Computed values

With DD-r²SCAN + one-dimensional multiphonon theory with HSE06 coupling, we obtain for an Y(Zr) center in zirconium silicate (space group I4_1/amd, tetragonal) (total magnetic moment 2 μB for q = +1 and 1 μB for q = 0) (remark: the carrier changes its orbital on the way; from an extrapolated curve; near or past the s-wave limit, so it only shows fast capture; such values missed their lab check badly, and real capture can be far faster) a hole capture cross-section σ_p at room temperature via direct multiphonon emission, defect charge q = 0 before capture of 2.4e-14 cm².
With r²SCAN + one-dimensional multiphonon theory with HSE06 coupling, we obtain for Al on Zr's site in HfZrO4 (space group Pc) (net spin 1 μB at charge 0 and 0 μB at charge -1) (remark: the same atoms are lower as another defect; the host also self-traps holes; from an extrapolated curve; such values missed their lab check badly, and real capture can be far faster) a hole capture cross-section σ_p at room temperature via direct multiphonon emission, defect charge q = -1 before capture of 3.3e-15 cm².
With HISS + one-dimensional multiphonon theory with HSE06 coupling, we obtain for an O(i) center in wurtzite aluminum nitride (space group P6_3mc, hexagonal) (net magnetization 1 μB (q = -1), 0 μB (q = -2), metastable geometry for q = -1) (remark: one charge is never the lowest (negative U); from an extrapolated curve; other routes probably dominate; such values missed their lab check badly, and real capture can be far faster) a hole capture cross-section σ_p at room temperature via direct multiphonon emission, defect charge q = -2 before capture of 1.4e-22 cm².
Calculations on C on O's site in monoclinic ZrO2 (space group P21/c) (on the O site with 4 Zr neighbours at a mean 2.21 Å, net spin 1 μB at charge +1 and 0 μB at charge 0, in a metastable form at charge +1) with r²SCAN + one-dimensional multiphonon theory with HSE06 coupling (remark: one charge is never the lowest (negative U); other routes probably dominate; depends on where the coupling is taken; such values missed their lab check badly, and real capture can be far faster) yield a direct multiphonon-emission cross section for conduction-band electron capture at room temperature, q = +1 of 1.3e-15 cm².